When an Al interstitial defect in InAs (q = +3) is calculated with DFT-HSE06, the nearest-neighbor Al–As distance (4 As atoms) is 2.54 Å, the Al–As stretching force constant for the 4 nearest As neighbors is 3.0 eV/Å², the nearest-neighbor Al–In distance (6 In atoms) is 3.22 Å and the Al–In stretching force constant for the 6 nearest In neighbors is 1.7 eV/Å².